Calculations on TaSn2Se4Te2 (space group P3m1) with rev-vdW-DF2 yield a density of states within about 0.2 eV of the Fermi level of 0.563 states/eV per atom.
With HSE, we obtain for TlCs4Sb3 (space group Pmm2, No. 25) (lattice fixed to that of Cs4TlBi3) a calculated band gap of 0.00 eV.
With GGA-PBEsol, we obtain for Al2Ni3ZnHf2 (space group P3m1, No. 156) a density of states within about 0.2 eV of the Fermi level of 0.502 states/eV per atom.
Calculations on Cd2SnPb3Se6 (space group P-3m1, No. 164) with MACE-MPA-0 (machine-learned potential) yield a bulk modulus of 48 GPa.